DFT results

Compound & Symmetry & System & Functional & Calculated band-gap energy [eV] & experiment \\
\hline
Mo₄S₃SeTe₄ & P3m1, No. 156 & -1.6% (0001) biaxial strain & r²SCAN-L & 0.0 & - \\
ZnRh3 & P-6m2 & - & hybrid DFT (HSE06) & 0.0 & - \\
LiCd2InTe3Se & Cm & - & hybrid DFT (HSE06) & 1.9 & - \\
Na2MoBr6 & R-3 & -4.5% uniaxial strain along [11-20], other dimensions held & PBEsol+DMFT & 0.0 & - \\
LaOF & F-43m & - & B1WC & 6.5 & - \\
In₄SbP₃ & Cm, No. 8 & - & DFT-PBEsol & 0.0 & - \\
Sn₂GaO & R3m, No. 160 & - & HISS & 0.0 & - \\
LaClBrI & R3m, No. 160 & - & DD-PBE0 & 4.5 & - \\
LaSeCl & Pnma & on the lattice of LaTeCl & hybrid DFT (HSE06) & 2.5 & - \\
zinc-blende ZnS & - & +2% biaxial (110) strain at constant perpendicular cell length & DD-PBE0 & 3.1 & unstrained ZnS (sphalerite, F-43m): band gap = 3.7 eV (0 K) \\
Y₂ScNa₃O₆ & C2/m, No. 12 & constrained to the Y₂ScCu₃O₆ lattice & DFT-PBEsol & 2.1 & - \\
Sr2CaSe3 & P-3m1 & - & SCAN & 2.6 & - \\
Ca4Mg2Sb3As & Cm & - & HSE12s+SOC & 1.3 & - \\
AlGa₃C₂O₂ & Fmm2, No. 42 & - & DFT (r2SCAN) & 1.2 & - \\
BeZnCdTe₃ & Cc, No. 9 & - & AK13 & 2.7 & - \\
SrCaAuP & F4̄3m, No. 216 & - & HISS+SOC & 0.8 & - \\
Cs₂Na₃LiBiAs & Pm, No. 6 & - & r²SCANh & 0.9 & - \\
MgCdSTe & P3m1, No. 156 & uniaxial strain ε = -0.5% along [0001] & hybrid DFT (HSE06) & 1.6 & - \\
In2AlGaP2Sb2 & Cm & -0.8% biaxial strain in the (010) plane & TPSSh & 1.1 & - \\
LiScPtSi & F4̄3m, No. 216 & +2% biaxial (001) strain at constant perpendicular cell length & WC & 1.1 & - \\
SrGaN & P4/nmm, No. 129 & uniaxial strain ε = -2% along [100] & r²SCAN+D3(BJ) & 0.0 & - \\
NbRuMo & P3m1, No. 156 & - & DFT (r2SCAN) & 0.0 & - \\
CdZn₃S₃Te & P3m1, No. 156 & - & hybrid DFT (HSE06) & 0.4 & - \\
InAl2BN4 & P-42m & +1.2% uniaxial strain along [001] & revTPSS & 2.0 & - \\
CsInBr₂ & R3̄m, No. 166 & +2.25% biaxial (0001) strain at constant perpendicular cell length & WC & 2.6 & - \\
CaIn₂Se₄ & I422, No. 97 & - & WC & 1.4 & - \\
In₅NP₄ & R3m, No. 160 & uniaxial strain ε = +1.5% along [0001] & vdW-DF3-opt1 & 0.0 & - \\
Mg2CdO3 & C2/c & - & DFT (r2SCAN) & 2.3 & - \\
AgCuAl₂O₄ & P6̄m2, No. 187 & -1% (0001) biaxial strain & hybrid DFT (HSE06) & 2.5 & - \\
W₃Mo₂C₅ & P6̄m2, No. 187 & - & r²SCAN-L & 0.0 & - \\
InGeBiS & P3m1, No. 156 & - & DFT (LDA) & 0.2 & - \\
BaPdZn2Si & I4mm & +3% shear strain between [110] and [001] & DFT (LDA) & 0.0 & - \\